HSE06 + one-dimensional multiphonon theory run on rhombohedral LaAlO3 (R-3c), Mn_Al, spin-polarized, total moment 3 μB at charge state +1 and 4 μB at charge state 0 (remark: such values missed their lab check badly, and real capture can be far faster) finished: direct multiphonon hole capture cross-section at room temperature, charge state 0 = 3.1e-19 cm², direct multiphonon hole capture cross-section at 150 K, charge state 0 = 8e-20 cm², direct multiphonon hole capture cross-section at 450 K, charge state 0 = 1.2e-18 cm², direct multiphonon rate coefficient for hole capture at room temperature into the defect with initial charge q = 0 = 2.2e-12 cm³/s, thermal activation energy of σ_p near 300 K, hole capture by the defect in charge state 0 = 0.08 eV
rev-vdW-DF2//r²SCAN+rVV10 run on β-Si3N4(0001) terminated with 6.0 NH2 and 6.0 NH groups per nm², reaction N-Zr(NMe2)3* + N2H4 → N-Zr(NMe2)2(NHNH2)* + HNMe2 (co-reactant's ligand exchange; following N-H* + Zr(NMe2)4 → N-Zr(NMe2)3* + HNMe2; the grafted Zr is bonded to one NH and one NH2 of the surface), cell area 1.50 nm² (remark: not checked against measurements) finished: energy of reaction ΔE_r (reactants and products both separated) = -0.14 eV, reaction energy ΔE at the best site sampled, with reactants and products at infinite separation = -0.35 eV, energy of reaction with all products still adsorbed, relative to the isolated reactants = -0.21 eV, energy change on desorption of the product molecule (adsorbed → gas) = 0.07 eV